Q: What does r2SCAN+rVV10 give for ZrO2 (polar orthorhombic Pca2₁) doped with Sr on 3.12% of the cation sublattice and charge-balanced by vacancies on 1.56% of O sites ((001) film with εxx = εyy = -1% in the film plane, one Zr31SrO63 SQS supercell, all polar units switched together via the tetragonal phase)?
A: The volume per cation site (at the transition state) is 33.74 Å³ and the computed band gap (at the transition state) is 4.18 eV.

Q: What does r2SCAN+rVV10 give for w-Al0.75Sc0.25N:Y with Y at 16.7% of cation sites (zero external stress, single Al28Sc12Y8N48 SQS cell, lowest-lying free (unconstrained) switching path found, 48-f.u. cell)?
A: The volume per cation site (at the transition state) is 24.78 Å³, the c/a ratio (at the transition state) is 1.487 and the computed band gap (at the transition state) is 3.02 eV.

Task: estimate the r2SCAN+rVV10 result for polar o-HfO2 co-doped on the cation sublattice with La (12.5%) and Nb (12.5%) (zero stress, single Hf24La4Nb4O64 SQS, homogeneous polarization switching via Pbcm, O ions crossing the cation planes).
Answer: volume per cation site (at the transition state) 33.93 Å³ and computed band gap (at the transition state) 3.34 eV

Task: estimate the r2SCAN+rVV10 result for ZrO2:Ti (Pca2₁, Ti on 6.25% of cation sites) ((111) epitaxial film, -2% biaxial strain, alloy modeled by one Zr30Ti2O64 SQS).
Answer: volume per cation site 32.78 Å³, mean polar displacement of the anions from their fluorite sites 0.306 Å and mean in-plane stress (positive if tensile) -8.2 GPa

Task: estimate the r2SCAN+rVV10 result for polar orthorhombic (Pca21) ZrO2 with Er on 6.25% of the cation sites and compensating vacancies on 1.56% of the O sites ((001) film at 0% biaxial strain, one quasi-random Zr30Er2O63 cell).
Answer: volume per cation site 34.22 Å³, mean polar displacement of the anions from their fluorite sites 0.270 Å and mean in-plane stress (positive if tensile) 0.0 GPa

Task: estimate the r2SCAN+rVV10 result for w-AlN:Lu with Lu at 16.7% of cation sites ((0001) film, εxx = εyy = 0%, single SQS cell (Al40Lu8N48), lowest unconstrained switching pathway found, 48 f.u. switched).
Answer: volume per cation site (at the transition state) 22.87 Å³, c/a ratio (at the transition state) 1.601 and computed band gap (at the transition state) 3.63 eV

Task: estimate the r2SCAN+rVV10 result for t-phase (P42/nmc) HfO2 with Gd and Ce dopants on 12.5% and 6.25% of the cation sites and compensating vacancies on 3.12% of the O sublattice (relaxed lattice parameters and positions (zero stress), one Hf26Gd4Ce2O62 SQS, no configurational averaging) (remark: the tetragonal cell is distorted, and is tetragonal only on average).
Answer: volume per cation site 34.20 Å³

Task: estimate the r2SCAN+rVV10 result for ZrO2 (polar orthorhombic Pca2₁) doped with Fe on 18.8% of the cation sublattice and charge-balanced by vacancies on 4.69% of O sites (stress-free, single Zr26Fe6O61 special quasirandom structure, collective polarization reversal through the nonpolar tetragonal intermediate) (remark: includes an atom's hop to another site; an electronic state is unsure).
Answer: volume per cation site (at the transition state) 33.36 Å³ and computed band gap (at the transition state) 1.55 eV

Task: estimate the r2SCAN+rVV10 result for Nb/N co-doped ZrO2 (antipolar o-phase, Pbca, 3.12% Nb on cation sites, 1.56% N on anion sites) (relaxed lattice parameters and positions (zero stress), one Zr31NbO63N SQS, no configurational averaging).
Answer: volume per cation site 33.57 Å³

Task: estimate the r2SCAN+rVV10 result for polar o-HfO2 co-doped on the cation sublattice with La (6.25%) and Nb (6.25%) ((001) epitaxial film, +2% biaxial strain, alloy modeled by one Hf28La2Nb2O64 SQS).
Answer: volume per cation site 34.75 Å³, mean polar displacement of the anions from their fluorite sites 0.251 Å and mean in-plane stress (positive if tensile) 7.7 GPa

Q: What does r2SCAN+rVV10 give for w-Al0.67Sc0.33N:Y with Y at 8.33% of cation sites ((0001) epitaxial film, +1% biaxial strain, alloy modeled by one Al28Sc16Y4N48 SQS)?
A: The volume per cation site is 24.20 Å³, the c/a ratio is 1.474, the mean internal parameter u is 0.4065 and the mean in-plane stress (positive if tensile) is 2.3 GPa.

Q: What does r2SCAN+rVV10 give for Gd/F co-doped ZrO2 (antipolar o-phase, Pbca, 3.12% Gd on cation sites, 1.56% F on anion sites) (relaxed lattice parameters and positions (zero stress), one Zr31GdO63F SQS, no configurational averaging)?
A: The volume per cation site is 33.89 Å³.